Task: estimate the PBE+D3 result for a beta-Ga2O3(100) slab (C2/m) (18.2 Å thick) (remark: doubtful: it includes the strain energy of another functional's geometry).
Answer: specific surface energy 0.76 J m-2

Task: estimate the DFT-PBEsol result for a CaBGeP(100) slab (P4/nmm) (4.0 Å thick).
Answer: specific surface energy 0.73 J m-2

Task: estimate the DFT-PBE result for a W3GeSi5(001) slab (C2) (19.9 Å thick) (remark: doubtful: it includes the strain energy of another functional's geometry).
Answer: specific surface energy 1.92 J m-2

Q: What does PET-OMAD-S (machine-learned potential) give for the (110) surface of TaVC2 (P4/mmm) (4.3 Å film)?
A: The specific surface energy is 1.62 J m-2.